Computed values

Q: What does HSE06-D3(BJ)//r²SCAN+rVV10 give for the reaction Hf(NMe2)4 → HfC8H24N4(H)* (in which the surface's O-H bond parts, with what it took from the surface in brackets; Hf(NMe2)4 = tetrakis(dimethylamido)hafnium) at a full inhibitor layer of pinacolborane (bound by HBpin + H* → BC6H12O2* + H2; 3.3 per nm²) on amorphous HfO2 with 6.7 OH per nm² (1.19 nm² cell) (remark: not checked against measurements; a higher saddle may lie on the way; one patch of a glass that a learned potential made)?
A: The transition-state energy (relative to the separated reactants) is 2.85 eV and the activation barrier (from the adsorbed state) is 3.53 eV.

Task: estimate the transition-state theory on rev-vdW-DF2//r²SCAN+rVV10 result for the reaction Ru(EtCp)(NC4H4) → C11H12NRu* + H* (by C-H scission, on the surface's metal atoms; Ru(EtCp)(NC4H4) = (ethylcyclopentadienyl)(pyrrolyl)ruthenium) at a full inhibitor layer of butanethiol (bound by BuSH → C4H9S* + ½ H2; 5.6 per nm²) on clean (100)-oriented TiN surface (1.78 nm² supercell, gas pressure 10 Pa) (remark: not checked against measurements; a structure isn't fully relaxed; from a constrained structure, not a true saddle; its electronic state is in doubt; the final products' energy is unknown; the inhibitors move aside, over an unknown barrier; the reference layer relaxed to a lower form; with estimated vibrations).
Answer: log10 of the net rate per site in s⁻¹, ignoring competing reactions (150 °C) -72.3, log10 of the net rate per site in s⁻¹, ignoring competing reactions (250 °C) -58.7 and log10 of the net rate per site in s⁻¹, ignoring competing reactions (350 °C) -49.4

Task: estimate the transition-state theory on r²SCAN+rVV10 result for the reaction Mo(PhEt)2 → C16H19Mo* + H* (by C-H scission; Mo(PhEt)2 = bis(ethylbenzene)molybdenum) at a full inhibitor layer of butanethiol (bound by BuSH → C4H9S* + ½ H2; 6.1 per nm²), less one molecule per cell, on clean (110) surface of tungsten (1.48 nm² supercell, gas pressure 10 Pa) (remark: not checked against measurements; a structure isn't fully relaxed; an unconfirmed saddle; the reference layer relaxed to a lower form; with estimated vibrations).
Answer: log10 of the reaction probability per collision (250 °C) -14.2

Q: What does transition-state theory on rev-vdW-DF2//r²SCAN+rVV10 give for the reaction O-[C3H9Si]* + Al(iBu)3 → O-Al(iBu)2* + [C3H9Si]iBu (Al(iBu)3 = triisobutylaluminium) at a full inhibitor layer of (dimethylamino)trimethylsilane (bound by SiMe3(NMe2) + H* → SiC3H9* + C2H7N; 2.8 per nm²), less one molecule per cell, on a-SiO₂ with a surface OH coverage of 4.1 per nm² (1.45 nm² supercell, gas pressure 10 Pa) (remark: not checked against measurements; includes a rearrangement of the surface; one patch of a glass that a learned potential made; the slab has a lower form; with estimated vibrations)?
A: The log10 of the net rate per site in s⁻¹, ignoring competing reactions (150 °C) is -23.0, the log10 of the net rate per site in s⁻¹, ignoring competing reactions (250 °C) is -19.3 and the log10 of the net rate per site in s⁻¹, ignoring competing reactions (350 °C) is -16.8.

Q: What does transition-state theory on r²SCAN+rVV10 give for dicarbonyl(cyclopentadienyl)(ethyl)ruthenium adsorbed on a full inhibitor layer of aniline (bound by aniline → C6H6N* + ½ H2; 5.4 per nm²) on clean (111) surface of copper (1.48 nm² supercell, gas pressure 10 Pa) (remark: not checked against measurements; with estimated vibrations)?
A: The log10 of the equilibrium fractional coverage by the intact molecule, ignoring reactions (250 °C) is -10.2.

Q: What does transition-state theory on r²SCAN+rVV10 give for the reaction Ru(acac)2(CO)2 → Ru(acac)2(CO)* + CO* (Ru(acac)2(CO)2 = bis(acetylacetonato)dicarbonylruthenium) at a full inhibitor layer of acetic acid (bound by AcOH → C2H3O2* + ½ H2; 7.6 per nm²) on clean (0001) surface of ruthenium (1.57 nm² supercell, gas pressure 10 Pa) (remark: not checked against measurements; from a constrained structure, not a true saddle; its electronic state is in doubt; the final products' energy is unknown; the inhibitors move aside, over an unknown barrier; with estimated vibrations)?
A: The log10 of the net rate per site in s⁻¹, ignoring competing reactions (150 °C) is -69.3, the log10 of the net rate per site in s⁻¹, ignoring competing reactions (250 °C) is -56.8 and the log10 of the net rate per site in s⁻¹, ignoring competing reactions (350 °C) is -48.2.